DFT-r2SCAN run on ScPtP (space group Pnma, orthorhombic) finished: mean atoms-in-molecules (AIM) basin volume for Sc = 10.2 Å^3, mean atoms-in-molecules (AIM) basin volume for Pt = 20.0 Å^3, mean atoms-in-molecules (AIM) basin volume for P = 17.2 Å^3
r2SCAN+rVV10 run on KLiPbCl4 (space group P2_1/m, monoclinic) finished: effective mass of electrons along the crystallographic b axis = 0.80 mₑ, effective mass of electrons at an angle of 3° to the crystallographic c axis = 1.8 mₑ, electron eff. mass (3° off the (100) normal) = 4.2 mₑ
r2SCAN+U run on CaVF6 (space group P-1, triclinic) finished: magnetization M = 0.12 μB per atom
DFT-r2SCAN run on SrAu2Zn5 (space group Immm, orthorhombic) finished: plasma frequency = 5.97 eV, rms band velocity at the Fermi level = 8.19 ×10⁵ m/s, resistivity–mean free path product (ρλ) = 11.9 ×10⁻¹⁶ Ω m², plasma frequency along the direction where it is lowest = 5.35 eV, ω_p,max = 6.35 eV, product of resistivity and electron mean free path along the most favourable axis = 10.4 ×10⁻¹⁶ Ω m²